Compound & Space group & Functional & Result \\
\hline
MgZr3Ir4 & R-3m & r2SCAN meta-GGA & worst-axis ρ$_{0λ}$ 11.6 ×10⁻¹⁶ Ω m²; transport spin polarisation 32 % \\
La2PdSn8 & P4/mmm & r2SCAN meta-GGA & worst-axis ρ$_{0λ}$ 18.6 ×10⁻¹⁶ Ω m² \\
Ti$_4$ZnSiN$_2$ & P$\bar{6}$m2, No. 187 & r2SCAN meta-GGA & worst-axis ρ$_{0λ}$ 49.9 ×10⁻¹⁶ Ω m² \\
LaCuGe3 & Cmmm & r2SCAN meta-GGA & worst-axis ρ$_{0λ}$ 44.8 ×10⁻¹⁶ Ω m² \\
Ta3AlB8 & P6/mmm & r2SCAN meta-GGA & worst-axis ρ$_{0λ}$ 16.3 ×10⁻¹⁶ Ω m² \\
yttrium palladium germanide Y$_3$Pd$_4$Ge$_4$ & Immm, No. 71 & r2SCAN meta-GGA & worst-axis ρ$_{0λ}$ 19.5 ×10⁻¹⁶ Ω m² \\
intermetallic Sr$_5$In$_5$Sn & P$\bar{6}$m2, No. 187 & r2SCAN meta-GGA & worst-axis ρ$_{0λ}$ 50.4 ×10⁻¹⁶ Ω m² \\
CeCrOSe$_2$ & C2/m, No. 12 & r2SCAN meta-GGA & worst-axis ρ$_{0λ}$ 214 ×10⁻¹⁶ Ω m²; transport spin polarisation 100 % \\